gaseous Cu(acac)(py), name: (acetylacetonato)(pyridine)copper
functional: ωB97X-D3(BJ)
q_Hirshfeld(Cu): 0.31 e
Hirshfeld charge on the 2,4-pentanedionato ligand: -0.48 e
Hirshfeld population charge on the pyridine ligand: 0.17 e